First-principles data

single Cu atom on unsupported single-vacancy (SV) graphene, one C removed and the 3 vacancy-edge atoms exchanged for N
functional: RPBE on r2SCAN+rVV10 geometries
remark: the same calculation in r2SCAN+rVV10 missed its lab check
binding energy (at its deepest site, against the free atom, positive if bound): 2.51 eV
energy relative to the free atom (at the transition state for passing through): -1.07 eV
energy relative to an adatom on the pristine sheet (at its deepest site): -2.61 eV
energy relative to an adatom on the pristine sheet (at the transition state for passing through): -1.17 eV